{"formula": "YGa₂Sb", "sg": "P4/mmm", "xc": "MS1", "remark": "doubtful: it includes the strain energy of another functional's geometry", "E_f [eV atom⁻¹]": -0.56}
{"formula": "MnFeCo₂Ge₂", "sg": "Pmc2₁", "case": "1 + 1 superlattice", "xc": "DFT (r2SCAN)", "E_f [eV atom⁻¹]": -0.12}
{"formula": "cubic LaAlO₃", "sg": "Pm3̄m", "xc": "DFT (PBEsol)", "E_f [eV atom⁻¹]": -3.45, "expt.": "La2Al2O6 (R-3c): formation enthalpy = -3588 kJ/mol (298 K)"}
{"formula": "CrCo₂Ru", "sg": "I4̄m2", "xc": "MACE-MPA-0 (machine-learned potential)", "E_f [eV atom⁻¹]": 0.09}
{"formula": "LaPt₂Ga₂", "sg": "P4/nmm", "xc": "DFT (PBEsol)", "E_f [eV atom⁻¹]": -0.98}
{"formula": "ordered PdPbSe₀.₅S₀.₅", "sg": "Pc", "case": "2 + 2 superlattice", "xc": "WC", "remark": "doubtful: it includes the strain energy of another functional's geometry", "E_f [eV atom⁻¹]": -0.39}
{"formula": "ScTiRuCo", "sg": "P4mm", "xc": "TM", "remark": "doubtful: it includes the strain energy of another functional's geometry", "E_f [eV atom⁻¹]": -0.52}
{"formula": "Ba₂BiSbO₆", "sg": "Cm", "case": "2 + 2 superlattice", "xc": "hybrid DFT (HSE06)", "E_f [eV atom⁻¹]": -2.04}
{"formula": "Ni₃Pd₃Cd₂", "sg": "P6̄m2", "case": "1 + 1 superlattice", "xc": "MACE-MPA-0 (machine-learned potential)", "E_f [eV atom⁻¹]": -0.05}
{"formula": "CdSSe₂", "sg": "C2/m", "xc": "revTPSS", "remark": "doubtful: it includes the strain energy of another functional's geometry", "E_f [eV atom⁻¹]": -0.03}
{"formula": "TiAlRu", "sg": "Pmma", "case": "2 + 2 superlattice", "xc": "DFT (r2SCAN)", "E_f [eV atom⁻¹]": -0.51}
{"formula": "TaPt₂", "sg": "Cmcm", "xc": "SevenNet-l3i5 (machine-learned potential)", "remark": "doubtful", "E_f [eV atom⁻¹]": -0.76}